First-principles data

1. orthorhombic Al$_4$PAsSb$_2$ [No. 25]: PBEsol (remark: doubtful) static dielectric constant 12.6
2. HfTiSe2Te2 [P-3m1], +0.5% uniaxial strain along [11-20]: rVV10 volume 26.6 Å³ per atom
3. hexagonal Ti$_4$GaGe [No. 187], same cell size and shape as Ti$_4$GaSn: PBEsol (remark: without LO-TO splitting) highest zone-center phonon frequency 280 cm⁻¹
4. ScNbO4 [C2/m], +2.4% biaxial strain in the (001) plane: PBEsol lowest optical phonon at the zone centre (negative if imaginary) -52.95 cm⁻¹